compound	space group	functional	remark	result
BaCaBiF	P4/nmm	PET-MAD-S 1.6 (machine-learned potential)	without LO-TO splitting	maximum zone-center phonon frequency (no LO-TO splitting) 225 cm-1
BaBr2O2SrZn	Cm	r²SCAN+D4	-	electron band mass 0.39 m₀